PBEsol on r²SCAN+rVV10 geometries gives perovskite LaLuO3 ((110) film at +2% biaxial strain, space group Pnma, pseudocubic axes a ≤ b) (remark: this method missed its lab check) an optical relative permittivity parallel to a of 4.69, a clamped-ion permittivity along the b axis of 4.69 and an electronic (ion-clamped) permittivity along c of 4.51.